DFT results

Compound, Symmetry, Case, Functional, Remark, Result
orthorhombic Ir2Rh, "Immm, #71", -, PBEsol, -, polycrystalline transverse sound velocity 3.362 km/s; Debye temperature ΘD from the average sound velocity 462.3 K
TiCuZnAl, Pmmm, -, HSE06, doubtful: it relaxed to a cell whose proportions differ from the given one's by over 8%, "near-Fermi-level density of states (DOS, window half-width ≈ 0.2 eV) 0.426 states/eV per atom; average vF 5.351 10⁵ m/s; Hill shear modulus 49.27 GPa; isotropic Young's modulus in the Voigt–Reuss–Hill (VRH) scheme 129.3 GPa; polycrystalline Poisson's ratio ν (Hill average) 0.313; polycrystalline longitudinal elastic wave velocity vl 5.574 km/s"
trigonal ordered Ga0.5Al0.5P, "P3m1, #156", +2% uniaxial strain along [11-20], r2SCAN, -, "strain energy 3.489 meV/atom; uniaxial stress (+ tensile, − compressive) 2.773 GPa"
tetragonal Fe2RuCd3, "P4/mmm, #123", -, SevenNet-l3i5 (machine-learned potential), doubtful: it relaxed to a cell whose proportions differ from the given one's by over 8%, C11 138.5 GPa; C12 166.2 GPa; C13 120.4 GPa; C33 168.7 GPa; C44 60.49 GPa